{"formula": "TaN", "sg": "Fm-3m", "case": "in shear on (110) along [1-10], other stresses relaxed", "xc": "DFT-r2SCAN", "remark": "in r2SCAN the structure is unstable, or nearly so, even before it's strained", "change in volume when sheared to 14% strain [%]": 3.2, "change in volume when sheared to 17.5% strain [%]": 4.4}
{"formula": "gold dialuminide", "sg": "Fm-3m, no. 225", "case": "cubic fluorite phase, [100] tensile loading, zero lateral and shear stresses", "xc": "DFT-r2SCAN", "relative change in volume ΔV/V0 under 15% tensile strain [%]": 3.4}
{"formula": "elemental tantalum", "sg": "Im-3m, no. 229", "case": "sheared along [100] on (001), cell otherwise free to relax", "xc": "DFT-r2SCAN", "change in volume when sheared to 21% strain [%]": 1.5, "change in volume when sheared to 21.9% strain [%]": 1.6, "change in volume when sheared to 22.3% strain [%]": 1.7}
{"formula": "gallium monoarsenide", "sg": "F-43m, no. 216", "case": "sheared along [-1-12] on (111), cell otherwise free to relax", "xc": "DFT-r2SCAN", "change in volume when sheared to 21% strain [%]": 0.1, "change in volume when sheared to 24.5% strain [%]": 0.2, "change in volume when sheared to 28% strain [%]": 0.3, "change in volume when sheared to 31.5% strain [%]": 0.5, "change in volume when sheared to 35% strain [%]": 0.5}
{"formula": "zirconium boride", "sg": "P6/mmm, no. 191", "case": "AlB2 prototype, fully relaxed shear in the (10-10)[0001] slip system", "xc": "DFT-r2SCAN", "change in volume when sheared to 21% strain [%]": 4.4, "change in volume when sheared to 24.5% strain [%]": 6.0, "change in volume when sheared to 26.2% strain [%]": 7.2, "change in volume when sheared to 27.1% strain [%]": 7.9}
{"formula": "cobalt disilicide", "sg": "Fm-3m, no. 225", "case": "cubic fluorite, compressed along [110] with the remaining strain components free to relax", "xc": "DFT-r2SCAN", "volumetric strain (expansion positive) under 0.8% compressive strain [%]": -0.3, "volumetric strain (expansion positive) under 2% compressive strain [%]": -0.6, "volumetric strain (expansion positive) under 4% compressive strain [%]": -1.0}
{"formula": "nickel monoaluminide", "sg": "Pm-3m, no. 221", "case": "constant hydrostatic P = 4 GPa, tension ∥ [100], other σij relaxed, σ and ε referenced to the state under P alone", "xc": "DFT-r2SCAN", "remark": "past the first instability in r2SCAN", "relative change in volume ΔV/V0 under 70% tensile strain [%]": 30.6}
{"formula": "RuAl", "sg": "Pm-3m", "case": "in compression along [100], other stresses relaxed", "xc": "DFT-r2SCAN", "remark": "the structure may change to another form before the highest stress; past the first instability in r2SCAN", "volumetric strain (expansion positive) under 30% compressive strain [%]": -0.1}
{"formula": "cadmium(II) telluride", "sg": "F-43m, no. 216", "case": "tensile axis ∥ [111], all other σij = 0", "xc": "DFT-r2SCAN", "relative change in volume ΔV/V0 under 1% tensile strain [%]": 0.4, "relative change in volume ΔV/V0 under 2.5% tensile strain [%]": 1.1, "relative change in volume ΔV/V0 under 5% tensile strain [%]": 2.2, "relative change in volume ΔV/V0 under 7.5% tensile strain [%]": 3.4, "relative change in volume ΔV/V0 under 10% tensile strain [%]": 4.8, "relative change in volume ΔV/V0 under 12.5% tensile strain [%]": 6.3}
{"formula": "Mo", "sg": "Im-3m", "case": "under a constant hydrostatic pressure of 4 GPa, in tension along [111], other stresses relaxed, stress and strain counted from the hydrostatic state", "xc": "DFT-r2SCAN", "relative change in volume ΔV/V0 under 15% tensile strain [%]": 5.3, "relative change in volume ΔV/V0 under 17.5% tensile strain [%]": 6.3, "relative change in volume ΔV/V0 under 20% tensile strain [%]": 7.2, "relative change in volume ΔV/V0 under 22.5% tensile strain [%]": 8.2, "relative change in volume ΔV/V0 under 25% tensile strain [%]": 8.9, "relative change in volume ΔV/V0 under 27.5% tensile strain [%]": 9.4}
{"formula": "calcium difluoride", "sg": "Fm-3m, no. 225", "case": "fluorite, sheared on the (001) plane in the [100] direction, all other stresses relaxed to zero", "xc": "DFT-r2SCAN", "change in volume when sheared to 21% strain [%]": 1.8}
{"formula": "Si", "sg": "Fd-3m", "case": "in shear on (110) along [1-10], other stresses relaxed", "xc": "DFT-r2SCAN", "change in volume when sheared to 21% strain [%]": -1.5, "change in volume when sheared to 24.5% strain [%]": -2.1, "change in volume when sheared to 28% strain [%]": -3.0, "change in volume when sheared to 31.5% strain [%]": -3.9, "change in volume when sheared to 35% strain [%]": -5.0, "change in volume when sheared to 38.5% strain [%]": -6.2}